trigonal ZrW2Te6 [P-31m] by vdW-DF3-opt2 → volume per atom 26.8 Å3/atom